Computed values

When the reaction Ru(dmpd)2(g) + 14 O2(g) → Ru(s) + 14 CO2(g) + 11 H2(g) (dmpd: 2,4-dimethylpentadienyl) is calculated with ωB97M(2) with measured sublimation enthalpies (remark: the same calculation in ωB97M-V missed its lab check), the reaction enthalpy at 298 K is -57.09 eV.